Q: What does r2SCAN give for W6Si3C2N (space group P2)?
A: The volume is 13.0 A^3/atom.

Q: What does rev-vdW-DF2 give for TiMoSi4 (space group C2/m) (remark: doubtful: it includes the strain energy of another functional's geometry)?
A: The formation energy from the elements is -0.29 eV atom⁻¹.

Task: estimate the LDA result for TiMoCoAl (space group F-43m) (remark: doubtful).
Answer: shear modulus (VRH average) 36.70 GPa, VRH-averaged elastic modulus E 103.0 GPa, C11 201.7 GPa, C12 162.8 GPa, C44 56.11 GPa and Poisson's ratio (Voigt–Reuss–Hill average) 0.402

Task: estimate the r2SCAN result for the (11-20) face of Na2SrO2 (space group P-3m1) (film 9.4 angstroms in thickness).
Answer: computed energy band gap 2.25 eV

Task: estimate the HSE06 result for a neutral zinc-on-chromium antisite defect (Zn_{Cr}) in Cr4AgZnS8 (space group I-4m2) (relative to the pure elements, supercell of 28 atoms) (remark: doubtful: it includes the strain energy of another functional's geometry).
Answer: formation enthalpy 2.43 eV

Task: estimate the HSE06 result for the (010) face of BaIr2In5 (space group Immm) (film 11.8 angstroms in thickness) (remark: doubtful: it includes the strain energy of another functional's geometry).
Answer: E_surf 0.82 J/m^2

Measurements on bulk BeO (P63mc) find a band gap of 10.4 eV.
Task: estimate the HSE06 result for the (110) face of zinc blende beryllium oxide (film 5.4 angstroms in thickness).
Answer: computed energy band gap 7.23 eV

Q: What does rSCAN give for In substituting for Sc (next to 3 As and 2 S) in Sc8As4S3 (space group C2/m) (12.5% In)?
A: The mean density of states in a window of roughly ±0.4 eV centred on EF is 0.349 states/eV per atom.